According to PBE0, Al3Ga2NP4 [P1] (remark: doubtful: it includes the strain energy of another functional's geometry) has an Al₅NP₄–Ga₅NP₄ mixing energy (I4̄ endmembers as reference) of -21.09 meV/atom.